1. perovskite CaTiO3 with 1 Ca replaced by Nd and 1 Ti by Al in a supercell of 8 formula units, single SQS, zero stress, space group P1, pseudocubic axes with a ≤ b ≤ c: r²SCAN+rVV10 (remark: not checked against measurements; the perovskite cell's tilts and polarity may come from its cation order) mean metal–anion–metal bridging angle between octahedra 155.6 degrees, largest departure of a unit-cell angle from 90° 0.6 degrees
2. perovskite CaTiO3 with 2 K for Ca and 1 O vacancy in 8 formula units, lowest arrangement found, stress-free, space group Pm, pseudocubic axes a ≤ b ≤ c: PBEsol (remark: not checked against measurements; the perovskite cell's tilts and polarity may come from its cation order) mean metal–anion–metal bridging angle between octahedra 159.3 degrees